DFT results

Compound; Space group; Case; Theory; Remark; Result
B2 NiAl; -; Pt-for-Al substitution, sublattice concentration 1/16; PBEsol+DMFT; -; "largest lasting magnetic moment of any d shell in the paramagnetic regime 0.049 Bohr magnetons; largest instantaneous d-shell magnetic moment 0.942 Bohr magnetons"
La2FePdO6; R-3, No. 148; Ni-for-Pd substitution, sublattice concentration 1/4; r²SCAN+rVV10; "not the ground state; doubtful: it includes the strain energy of another functional's geometry"; energy of substitution -1.94 eV
Ti6PtTe2; P-62m; neutral Te vacancy, 27-atom cell, from the pure elements; DFT (r2SCAN); -; energy of formation 4.18 eV
KAuI4(001) surface; P2_1/c, No. 14; 20.3-Å-thick slab; hybrid DFT (HSE06); -; electron affinity 4.84 eV
Ta5TiC5Si; Cm, No. 8; -; DFT (r2SCAN); -; ΔE_f -0.63 eV/atom
Mn5Si3-type Y5Si3; -; Au-for-Si substitution, sublattice concentration 1/12; DFT (PBEsol); -; energy of substitution 0.62 eV
Ta4Pd(010) surface; Fmmm, No. 69; 9.0-Å-thick slab; hybrid DFT (HSE06); doubtful: it includes the strain energy of another functional's geometry; surface formation energy 2.43 J m⁻²
CoAgCu5; P1, No. 1; Fe-for-Cu substitution (next to 1 Ag, 1 Co and 10 Cu), sublattice concentration 1/20; WC; -; "DOS within ~0.4 eV of E_F 0.754 states/eV per atom; spin polarization around the Fermi energy -12.79 %; total magnetic moment per cell 3.326 Bohr magnetons; max. atomic spin moment m_s 2.838 Bohr magnetons"